Al1 Au1 Ba1 in P213 by r2SCAN -> bulk elastic modulus 51 GPa
Ba2 Fe2 O5 in C2/c by r2SCAN+U -> bulk elastic modulus 79 GPa
Ho1 P1 in Fm-3m by r2SCAN -> bulk elastic modulus 94 GPa
H10 Mg3 Sr2 in C2/m by r2SCAN -> bulk elastic modulus 45 GPa
Ca1 O8 V2 Zr1 in I-4m2 by r2SCAN -> bulk elastic modulus 147 GPa
La1 Ni1 Zn1 in P-62m by r2SCAN -> bulk elastic modulus 74 GPa
Cu1 Nb1 Ni1 Rh1 in I-4m2 by r2SCAN -> bulk elastic modulus 225 GPa
Au7 Pd1 in Fm-3m by r2SCAN -> bulk elastic modulus 158 GPa
Ge1 Mg3 Rh3 in R-3m by r2SCAN -> bulk elastic modulus 126 GPa
Pd3Ga in I4/mcm by r2SCAN -> bulk elastic modulus 169 GPa
BaSrAuGe3 in Fmmm by r2SCAN -> bulk elastic modulus 56 GPa
Sc4 Se3 Si1 in P2/c by r2SCAN -> bulk elastic modulus 82 GPa
Mg1 Pd1 Zn2 in I4/mmm by r2SCAN -> bulk elastic modulus 106 GPa
Au3 Ba8 N1 in C222 by r2SCAN -> bulk elastic modulus 14 GPa
Cu2 Si1 in C2/c by r2SCAN -> bulk elastic modulus 141 GPa
Sr2MnO3F in P4/nmm by r2SCAN+U -> bulk elastic modulus 116 GPa
ordered Hg0.5Cd0.5S in P-4m2 by r2SCAN+rVV10 -> bulk elastic modulus 62 GPa
HAsTeO5 in P21/c by r2SCAN+rVV10 -> bulk elastic modulus 40 GPa
C4 Cs1 K1 N4 Ni1 in C2/c by r2SCAN -> bulk elastic modulus 16 GPa
Sr2AgAl7 in P4mm by r2SCAN -> bulk elastic modulus 62 GPa
Ir3 La2 Mn1 Si4 in P-4m2 by r2SCAN -> bulk elastic modulus 147 GPa
Ba3 La1 S4 in P2/c by r2SCAN+rVV10 -> bulk elastic modulus 55 GPa
SrVF5 in C2/c by r2SCAN+U -> bulk elastic modulus 70 GPa
CaMgNiF6 in P-31c by r2SCAN+U -> bulk elastic modulus 85 GPa